Calculated properties

[DFT-PBE] In5AsSb4 in I-4m2, (100) surface, 7.0 Å film: specific surface energy = 0.38 J m-2
[PBE+D3(BJ)] In₂Ga₂TeSe₃ in No. 156: calculated band gap = 0.00 eV
[DFT-PBE] B1 AlN, (0 0 1) surface, 4.0 Å thick: EA = 2.06 eV; vs measured: AlN (P63mc): electron affinity 1.9 eV
[DFT-PBE] copper oxide CuO in No. 131, (1 0 1) surface, 5.1 Å thick: specific surface energy = 0.48 J m-2
[DFT-PBE] In₃GaSe₃S, Pb atom occupying an In lattice site (Pb(In)) (next to 1 In and 3 Se) in a sheet, 16.7% Pb-doped (remark: doubtful): vacuum work function = 4.54 eV
[DFT-PBE] LiBC₅ in No. 38, Ni atom occupying a Li lattice site (Ni(Li)), 25% Ni-doped: a-axis lattice constant = 3.761 Å, lattice parameter b = 7.632 Å, lattice constant c = 4.438 Å, mean dopant-site bond length (CN = 12) = 2.381 Å, change in cell volume per atom = -2.332 %
[DFT (LDA)] CaZnF4 in Cmmm, Al substituting for Ca, 1 in 4 (remark: doubtful): net spin magnetic moment per cell = 0.000 μB, maximum local spin moment = 0.000 μB
[DFT-r2SCAN] Te in P3121, (0001) surface, 6.0 Å film: EA = 5.52 eV; vs measured: Te (P3121): electron affinity 4.6 eV
[PW91] ordered InSb₀.₂₅P₀.₇₅ in No. 215 (remark: doubtful: so small a gap may close between the k-points): calculated band gap = 0.06 eV
[MACE-MPA-0 (machine-learned potential)] lanthanum yttrium tantalum oxide La₅YTa₂O₁₄ in No. 12: VRH shear modulus G = 66.00 GPa, VRH Young's modulus = 168.7 GPa, highest phonon frequency at q = 0 for the cell used in the calculation = 839.6 cm-1, isotropic Poisson ratio (VRH) = 0.278, isotropic aggregate V_P = 5.574 km/s, shear sound speed (polycrystalline) = 3.092 km/s
[PET-OMAD-S (machine-learned potential)] TaW3S8 in Pmm2, In substituting for W (site 3 of 3), 1 in 6 (remark: doubtful: it includes the strain energy of another functional's geometry): ΔE_sub = 4.61 eV
[DFT-PBEsol] Sc₂BiO₄Cl in No. 123, neutral vacant Bi site (Va(Bi)), 32-atom supercell, referenced to the pure elements: defect formation energy = 5.39 eV